amorphous HfO2 with 6.7 OH groups/nm², F atom (bonded to Hf of the surface; accepting an H bond from O) of reacted HF (split into F (on Hf) and H (on O)), 0.84 nm⁻² coverage by r²SCAN on r²SCAN+rVV10 geometries (remark: one small patch, and a learned potential made the glass; other products may be lower) => F Bader charge (ground state) -0.76 e, atoms-in-molecules (AIM) charge on F with the core vacancy present and its charge counted 0.00 e, increase in the adsorbate's Bader electron population with the core hole (an overestimate of the charge transfer) 0.23
Ni solute atom at the Σ3 (112) symmetric tilt grain boundary about [1-10] in fcc Cu, area per solute atom of 0.63 nm² by RPBE (remark: only its sign in r2SCAN was checked against measurements) => solute-induced change in the work of separation per solute atom in the Rice-Wang model, lowest-energy site on either fracture surface (negative = embrittling) 0.01 eV
H-capped In0.5Ga0.5P(001)-2×2, reaction PH3(g) + H* → PH2* + H2(g) (exchange with a surface group; the molecule's H atom bonds to the surface group's H atom, and the rest of the molecule stays on the surface) at a surface P atom, dimers with one H each, 1.28 nm² simulation cell by transition-state theory on r²SCAN+rVV10 (remark: not checked against measurements; one random arrangement of the alloy) => log rate (base 10, s⁻¹ per free site) with the gas at 1 Torr as the initial state, at 400 °C -7.2, log rate (base 10, s⁻¹ per free site) with the gas at 1 Torr as the initial state, at 550 °C -5.4, log rate (base 10, s⁻¹ per free site) with the gas at 1 Torr as the initial state, at 700 °C -4.1, log10 of the rate constant in s⁻¹ from the adsorbed state at 400 °C -0.5, log10 of the rate constant in s⁻¹ from the adsorbed state at 550 °C 1.7, log10 of the rate constant in s⁻¹ from the adsorbed state at 700 °C 3.2
polar orthorhombic (Pca21) ZrO2 with Ti on 6.25% of the cation sites, (001) film at +1% biaxial strain, one quasi-random Zr30Ti2O64 cell, uniform polarization reversal with the polar and spacer layers swapping roles by DFT (r2SCAN) (remark: the same calculation in r2SCAN+rVV10 missed its lab check; real films switch at far lower fields) => Ec,int from the path's maximum slope, forward direction 23.9 MV/cm, Ec,int from the path's maximum slope, backward direction 20.3 MV/cm
interstitial H in amorphous In-Ga-Zn oxide (In:Ga:Zn = 1:1:4), charge -1, as a hydroxyl whose O is bonded to Zn at 2.20 Å, In at 2.22 Å, Zn at 2.30 Å, In at 2.53 Å, with the next O 1.81 Å from H by DFT (r2SCAN) (remark: a learned potential made the glass; this method's wavenumbers just missed their lab check) => O-H stretching mode frequency (harmonic) 3375 cm^-1, O–H bond length 0.984 Å, QB(H) 0.59 e
α-quartz SiO2 (P3221), Os on Si's site, net spin 3 μB at charge -1 and 2 μB at charge -2, in a metastable form at charge -2 by hybrid DFT (HSE06) => mass-weighted displacement ΔQ between charge states -1 and -2 3.44 amu^½ Å, maximum ionic displacement between the -1 and -2 charge states 0.30 Å
tetragonal (P42/nmc) Hf0.5Zr0.5O2 with Gd on 6.25% of the cation sites and Ta on 6.25% of the cation sites, stress-free, one quasi-random Hf14Zr14Gd2Ta2O64 cell by r²SCAN+rVV10 (remark: not checked against measurements) => Hill bulk modulus, BH 180 GPa, shear modulus (Voigt–Reuss–Hill average) 58 GPa
amorphous InGaZnO4 with a low mass density of 4.75 g cm⁻³, O atom (neighbours Ga at 1.85 Å (which has 4 O), Zn at 1.99 Å (4 O), In at 2.07 Å (5 O)), defect-free, melt-quenched sample 4, broadened by 1 eV, energy scale aligned to the experimental peak of ZnO by LAK with a full core hole on r²SCAN geometries (remark: not checked against measurements; a learned potential made the glass) => peak absorption cross section at the oxygen K edge (1st peak out of 3) 0.91 Mb, X-ray absorption cross-section σ at the 2nd of 3 O K-edge peaks 0.74 Mb, maximum cross-section of the 3rd of 3 peaks in the O K-edge absorption spectrum 0.74 Mb